First-principles data

- Ru2Te3 [R-3, No. 148]: r²SCAN formation energy -0.17 eV atom⁻¹
- CuCoAlIr [P3m1, No. 156]: LDA mean atomic volume 12.2 A^3/atom
- CrPt2Al [P4/mmm]: HSE06 near-Fermi-level density of states (DOS, window half-width ≈ 0.4 eV) 0.217 states/eV per atom, maximum atom-resolved spin moment 3.771 μ_B
- NiCo3Al4 [P4/mmm]: LDA near-Fermi-level density of states (DOS, window half-width ≈ 0.2 eV) 0.588 states/eV per atom
- Al3AgNi2Y3 [P-62m, No. 189]: SevenNet-0 (machine-learned potential) elastic modulus C44 27.83 GPa, Hill-averaged Poisson ratio 0.395, longitudinal wave velocity of the polycrystalline aggregate 4.398 km s⁻¹, transverse acoustic velocity vT in polycrystalline form 1.829 km s⁻¹, θD^el 229.9 K
- A15 SnTa3, +3% uniaxial strain along [111], other dimensions held: OFR2 near-Fermi-level density of states (DOS, window half-width ≈ 0.2 eV) 1.092 states/eV per atom
- Au4HfScSi2 [Amm2, No. 38], -0.8% biaxial strain in the (001) plane: r²SCAN a-axis length 6.929 angstrom, b-axis lattice constant 3.995 angstrom, unit cell dimension c 9.993 angstrom, mass density 12.82 g/cm^3, mean distance to the closest neighbouring atom 2.605 angstrom, min. Si–1NN distance 2.526 angstrom
- SnZrLaKO6 [I-4, No. 82], -1% biaxial strain in the (110) plane: r²SCAN unit cell dimension c 8.218 angstrom, mass density 5.989 g/cm^3, mean distance to the closest neighbouring atom 2.162 angstrom, min. K–1NN distance 2.720 angstrom, distance from K to its farthest first-shell neighbor 3.524 angstrom, εzz (z normal to the (110) plane) 0.718 %